DFT (PBEsol) run on sodium triniobate in Ibam, No. 72, substitutional Ti on the Nb site (8-fold site), sublattice concentration 1/6 finished: substitution energy = 1.8 eV
DFT-LDA run on Sc-Cu-Al compound Sc3Cu2Al7 in C2/m, No. 12, substitutional Sn on the Al site (6-fold site), sublattice concentration 1/21 (remark: doubtful: it includes the strain energy of another functional's geometry) finished: substitution energy = 0.7 eV
TM run on calcium dicarbide-III in C2/m, No. 12, substitutional B on the C site (5-fold site), sublattice concentration 1/16 (remark: doubtful: it includes the strain energy of another functional's geometry) finished: substitution energy = 2.6 eV
DFT (PBEsol) run on Na3InCl6 in R3, Pb substituting for Na (site 3 of 3), 1 in 9 finished: substitution energy = 2.7 eV
TM run on Ag-Sn-Bi compound AgSnBi in F-43m, No. 216, substitutional Hg on the Ag site, sublattice concentration 1/8 (remark: doubtful: it includes the strain energy of another functional's geometry) finished: substitution energy = 0.2 eV
r2SCAN meta-GGA run on B3 beryllium telluride, substitutional Sn on the Te site, sublattice concentration 1/27 (remark: doubtful) finished: substitution energy = 3.5 eV
optB86b-vdW run on manganese nickel selenide MnNi3Se4 in P-43m, No. 215, substitutional As on the Se site, sublattice concentration 1/16 (remark: doubtful: it includes the strain energy of another functional's geometry) finished: substitution energy = 0.6 eV
BEEF-vdW run on Ag-Cu compound Ag5Cu4 in C2/m, No. 12, substitutional Mg on the Ag site (site 2 of 3), sublattice concentration 1/20 (remark: doubtful: it includes the strain energy of another functional's geometry) finished: substitution energy = -0.6 eV
LAK run on rock-salt yttrium(III) phosphide in Fm-3m, No. 225, substitutional S on the P site, sublattice concentration 1/16 (remark: doubtful: it includes the strain energy of another functional's geometry) finished: substitution energy = -1.7 eV
MS0 run on Ge3S2Se in P21/m, Te substituting for S (site 2 of 2), 1 in 8 (remark: doubtful: it includes the strain energy of another functional's geometry) finished: substitution energy = 0.6 eV
DFT (PBEsol) run on C3 Cu2 S3 in P-1, No. 2, substitutional Sb on the C site (site 1 of 3), sublattice concentration 1/12 finished: substitution energy = 2.7 eV
DFT-LDA run on L10 AuCu, substitutional In on the Cu site, sublattice concentration 1/16 (remark: doubtful: it includes the strain energy of another functional's geometry) finished: substitution energy = -0.3 eV
HSE06 hybrid DFT run on barium ferroniobate in Fm-3m, No. 225, substitutional S on the O site, sublattice concentration 1/24 (remark: not the ground state; doubtful: it includes the strain energy of another functional's geometry) finished: substitution energy = 3.7 eV
N12 run on La-Rh compound La4Rh in I41/amd, No. 141, substitutional Sr on the La site, sublattice concentration 1/24 (remark: doubtful: it includes the strain energy of another functional's geometry) finished: substitution energy = 0.6 eV
vdW-DF-cx run on indium gallium antimonide In2GaSb3 in P3m1, No. 156, substitutional B on the Ga site (site 1 of 2), sublattice concentration 1/8 (remark: doubtful: it includes the strain energy of another functional's geometry) finished: substitution energy = 2.2 eV
HSE06 hybrid DFT run on ScAlTiO5 in Cmc21, N substituting for O (site 4 of 5), 1 in 30 finished: substitution energy = 5.5 eV